Calculated properties

low-density amorphous InGaZnO4 (4.75 g/cm³), O atom (bonded to 1 In, 1 Ga and 1 Zn; 2.80 Å from the defect) at interstitial H (charge -1; as H on metal; nearest metals Ga at 1.6 Å, In at 2.9 Å, Zn at 2.9 Å, In at 3.1 Å and Zn at 3.1 Å) / r2SCAN meta-GGA (remark: such values missed their lab check; a learned potential made the glass; the structure isn't a minimum in HSE06; usually not the lowest form at this charge; includes a lasting rearrangement of the glass) / quadrupole coupling C_Q of ¹⁷O 5.30 MHz / field-gradient asymmetry η 0.80
amorphous In-Ga-Zn oxide (In:Ga:Zn = 3:1:1), O atom (bonded to 3 In; 2.71 Å from the defect) at interstitial H (charge -1; as H on metal; nearest metals In at 1.8 Å, In at 2.2 Å, Ga at 2.6 Å, In at 2.8 Å and In at 3.4 Å) / r2SCAN meta-GGA (remark: such values missed their lab check; a learned potential made the glass; usually not the lowest form at this charge; includes a lasting rearrangement of the glass) / quadrupole coupling C_Q of ¹⁷O 3.61 MHz / field-gradient asymmetry η 0.69